{"formula": "(10-11) Cu3Ge surface", "sg": "P63/mmc, hexagonal", "case": "film thickness 12.2 Å", "xc": "LDA (VWN)", "remark": "doubtful: it includes the strain energy of another functional's geometry", "surface energy [J/m²]": 1.55}
{"formula": "MgGeF4", "sg": "P1", "case": "sheet, 1 layer", "xc": "DFT (LDA)", "theoretical band gap [eV]": 5.38}
{"formula": "WPd12In3", "sg": "P4/mmm, tetragonal", "xc": "DFT-HSE06", "density of states within about 0.4 eV of the Fermi level [states/eV per atom]": 0.296}
{"formula": "InAl2P2Sb", "sg": "Imm2, orthorhombic", "xc": "PET-OMat-S (machine-learned potential)", "remark": "without LO-TO splitting", "top optical phonon [cm⁻¹]": 391}